Computed values

At the optB88-vdW//r2SCAN+rVV10 level, octylphosphonic acid adsorbed on amorphous SiO2 with 4.1 OH per nm² (2.90 nm² cell) (remark: not checked against measurements; one patch of a glass that a learned potential made; the slab has a lower form) shows an E_ads of the molecule (negative = bound) of -2.03 eV.